Computed values

According to DFT-PBE, the (11-20) face of AlNbHfC (space group P-3m1, trigonal) (t_film = 6.4 Å) has a mean density of states in a window of roughly ±0.2 eV centred on EF of 0.676 states/eV per atom.
According to DFT-r2SCAN, the (11-20) face of yttrium hypocarbide electride (t_film = 5.4 Å) has a mean density of states in a window of roughly ±0.2 eV centred on EF of 0.895 states/eV per atom.
At the DFT (LDA) level, a (010)-cut slab of GaTi2Si (ca. 10 Å thick, in the ordered crystal's own setting, outermost Ga sites occupied by Cd) shows a mean density of states in a window of roughly ±0.2 eV centred on EF of 0.983 states/eV per atom, a spin polarisation in the vicinity of the Fermi level of 0.16 % and a largest on-site spin moment of 0.772 μB.
At the DFT-PBE level, a (111)-cut slab of MgLa3 (~12 Å thick, outermost La replaced by Y) (remark: doubtful) shows a mean density of states in a window of roughly ±0.2 eV centred on EF of 1.656 states/eV per atom.
According to DFT-PBEsol, Pd2GeSi (space group Pmn21, orthorhombic) has a mean density of states in a window of roughly ±0.2 eV centred on EF of 0.253 states/eV per atom.
According to DFT-PBEsol, the (110) face of AlZnPd (space group F-43m, cubic) (t_film = 4.1 Å) (remark: doubtful) has a mean density of states in a window of roughly ±0.2 eV centred on EF of 0.381 states/eV per atom.
At the DFT-PBE level, the (010) face of Pt3Sc2Si2 (space group Pbam, orthorhombic) (t_film = 4.3 Å) shows a mean density of states in a window of roughly ±0.2 eV centred on EF of 0.658 states/eV per atom.
At the DFT-r2SCAN level, the (100) face of ε-Sn2Au (t_film = 6.9 Å) shows a mean density of states in a window of roughly ±0.2 eV centred on EF of 0.378 states/eV per atom.